First-principles data

Compound & Symmetry & System & Functional & Remark & Barrier to splitting adsorbed NH3 in r2SCAN [eV] & Barrier to splitting gaseous NH3 in r2SCAN [eV] & Energy of NH3's fragments side by side in r2SCAN [eV] & Transition-state energy for splitting NH3 in r2SCAN [eV] \\
\hline
Ba2ZnGa & P21/m & (10-1) face & r2SCAN & on (10−1), N next to Ba, H to Ba and Ga & 0.73 & 0.18 & -1.49 & 0.18 \\